DFT results

[r²SCAN] Rh interstitial in a-Sc2O3, defect charge -1, energetically preferred site of each cell, arithmetic mean over cells (remark: a learned potential made the glass): Bader charge of Rh = -0.34 e, net spin moment = 0.0 μB
[r²SCAN] single Rh impurity atom in a borosilicate glass of composition four B to 15 Si, in charge state 0, mean value across supercells (remark: the glass is a bond-switching model): Bader charge of Rh (at the transition state of migration) = 0.10 e, net spin moment (at the transition state of migration) = 1 μB, distance from Rh to its nearest atom (at the transition state of migration) = 2.39 Å, strain energy of the glass (at the transition state of migration) = 0.57 eV
[r²SCAN] V2N (P-31m), interstitial Rh: Bader charge of Rh = -1.54 e, magnetic moment of Rh = 0 μB, relaxation volume = 18.7 Å³, shortest Rh-V distance = 2.16 Å
[r²SCAN] an extra Rh atom in amorphous Ge2As3Se5, charge 0, mean over cells' lowest sites (remark: a learned potential made the glass; charge or spin leaves the guest in some cells; the guest binds to a flaw of the glass in some cells): Bader charge of Rh = 0.04 e, net spin moment = 1 μB